Benchmark for PrCu2Si2 (I4/mmm)

Band gap
- calculated, r²SCAN: 0.00 eV
- calculated, PBEsol: 0.00 eV
- expt.: 0 eV (a metal, no gap)

Lattice constant c
- calculated, PBEsol: 9.866 Å
- expt.: 9.931 Å (ThCr2Si2 type, powder, 300 K, X-ray diffraction)

Lattice constant a
- calculated, PBEsol: 4.01 Å
- expt.: 4.085 Å (ThCr2Si2 type, powder, 300 K, X-ray diffraction)